{"formula": "La3Al4Ge2", "sg": "C2/m, #12", "xc": "r²SCAN", "mean atoms-in-molecules (AIM) charge on La [e]": 1.35, "mean atoms-in-molecules (AIM) charge on Ge [e]": -2.25}
{"formula": "Rb2CrCl4", "sg": "I4/mmm, #139", "xc": "r2SCAN+U+rVV10", "spin polarization of the current [%]": 100}